Calculated properties

KTl2SbCl6 in R3 by r²SCAN+rVV10 => n-type DOS effective mass 1.4 m_e, effective density of states in the conduction band at 300 K 4.2e+19 cm⁻³, energy offset of the second conduction band from the first 0.74 eV, hole effective mass m_h* 5.3 m_e, density of states effective mass of holes 4.5 m_e, effective density of states in the valence band at 300 K 2.4e+20 cm⁻³
Sc2S3 in R-3 by r²SCAN => n-type DOS effective mass 6.5 m_e, effective density of states in the conduction band at 300 K 4.2e+20 cm⁻³, energy offset of the second conduction band from the first 0.28 eV, hole effective mass m_h* 0.68 m_e, density of states effective mass of holes 1.3 m_e, effective density of states in the valence band at 300 K 3.8e+19 cm⁻³